Calculated properties

Compound, Symmetry, System, Method, Remark, Result
cubic IrSn2, Fm-3m, -, SOGGA, -, mean density of states in a window of roughly ±0.4 eV centred on EF 0.439 states/eV per atom
orthorhombic CaGa2Al, Pnma, "neutral Ca on the Ga site (4-fold site), cell size N_atoms = 32", PBEsol, -, mean density of states in a window of roughly ±0.4 eV centred on EF 0.311 states/eV per atom
orthorhombic MnFe3Zn2Al2, Fmmm, -, PBEsol, -, mean density of states in a window of roughly ±0.4 eV centred on EF 0.664 states/eV per atom; spin polarization P close to the Fermi level -47.12 %; isotropic shear modulus μ (Hill approximation) 63.13 GPa; Young's modulus (Voigt–Reuss–Hill average) 166.3 GPa; maximum zone-centre phonon frequency ω_max of the modelled cell 364.2 cm^-1; highest spin moment of any atom 2.624 μB
tetragonal GdPd2O4, I41/a, -, PBEsol, -, mean density of states in a window of roughly ±0.4 eV centred on EF 0.498 states/eV per atom; spin polarization P close to the Fermi level 7.09 %; highest spin moment of any atom 6.861 μB
Ca2PdAu, P4/mmm, "neutral H interstitial, 32-atom cell", HSE12, -, mean density of states in a window of roughly ±0.4 eV centred on EF 0.365 states/eV per atom
tetragonal TaPt9Ga2, P4/mmm, "neutral vacant Ga site, cell size N_atoms = 24", r²SCAN, -, mean density of states in a window of roughly ±0.4 eV centred on EF 0.545 states/eV per atom
YPd7, Fm-3m, -, HSE06, doubtful, mean density of states in a window of roughly ±0.4 eV centred on EF 0.737 states/eV per atom
rhombohedral Ba2Au6ZnGa, R-3m, "Cd at the Ga position, on 1 of 4 sublattice sites", PBEsol, -, mean density of states in a window of roughly ±0.4 eV centred on EF 0.399 states/eV per atom
orthorhombic V3Ni5, Pbam, "Nb at the vanadium position (next to 8 Ni and 4 V), on 1 of 12 sublattice sites", HSE06, -, mean density of states in a window of roughly ±0.4 eV centred on EF 0.580 states/eV per atom
tetragonal Ti5Si3, I4/mcm, "Sn at the Si position (10-fold site), on 1 of 12 sublattice sites", PBEsol, -, mean density of states in a window of roughly ±0.4 eV centred on EF 1.045 states/eV per atom
Pd3Ag2S, P4132, -, PBEsol, -, mean density of states in a window of roughly ±0.4 eV centred on EF 0.341 states/eV per atom
tetragonal HfPd9Bi2, P4/mmm, -, HSE06, -, mean density of states in a window of roughly ±0.4 eV centred on EF 0.380 states/eV per atom
orthorhombic Ru3AuAl4, Pmmm, "Co at the Ru position (14-fold site), on 1 of 12 sublattice sites", PBEsol, -, mean density of states in a window of roughly ±0.4 eV centred on EF 0.253 states/eV per atom
β-MoGe2, -, -, HSE12, -, mean density of states in a window of roughly ±0.4 eV centred on EF 0.076 states/eV per atom
tetragonal GdOs2Si2, I4/mmm, "Mo at the Os position, on 1 of 10 sublattice sites", HSE06, -, mean density of states in a window of roughly ±0.4 eV centred on EF 0.422 states/eV per atom; spin polarization P close to the Fermi level -4.61 %; net spin magnetisation per cell 35.79 μB; highest spin moment of any atom 7.130 μB
hexagonal WRh3, P63/mmc, -, r²SCAN, -, mean density of states in a window of roughly ±0.4 eV centred on EF 0.674 states/eV per atom
LiEuPSe4, Ama2, "neutral Li-on-P antisite, 28-atom cell", PBEsol, -, mean density of states in a window of roughly ±0.4 eV centred on EF 1.263 states/eV per atom; spin polarization P close to the Fermi level 91.11 %; net spin magnetisation per cell 26 μB; highest spin moment of any atom 6.631 μB
TiAu4, C2/m, "Li substituting for Ti, 1 in 6", HSE03, -, mean density of states in a window of roughly ±0.4 eV centred on EF 0.273 states/eV per atom
tetragonal Mg3ZrPd4, P4/mmm, -, LDA, -, mean density of states in a window of roughly ±0.4 eV centred on EF 0.510 states/eV per atom
orthorhombic ordered V3Mo0.5W0.5Mn4, Fmmm, -, r²SCAN, -, mean density of states in a window of roughly ±0.4 eV centred on EF 0.607 states/eV per atom; alloy formation enthalpy from the Pmmm parent compounds V3WMn4 and V3MoMn4 0.296 meV atom⁻¹
hexagonal SrRuGe3, P63/mmc, -, r2SCAN+SOC, -, mean density of states in a window of roughly ±0.4 eV centred on EF 0.359 states/eV per atom
PtInF6, C2/m, -, optB88-vdW, "doubtful: a missing or small moment may come from starting with too little spin, or none", mean density of states in a window of roughly ±0.4 eV centred on EF 0.345 states/eV per atom
triclinic Hf3Ta4C7, P1, -, HSE06, -, mean density of states in a window of roughly ±0.4 eV centred on EF 0.209 states/eV per atom
cubic perovskite SrFeO3, Pm-3m, "B at the O position, on 1 of 24 sublattice sites", PBEsol, -, mean density of states in a window of roughly ±0.4 eV centred on EF 0.364 states/eV per atom; spin polarization P close to the Fermi level -44.37 %; net spin magnetisation per cell 26.87 μB; highest spin moment of any atom 3.043 μB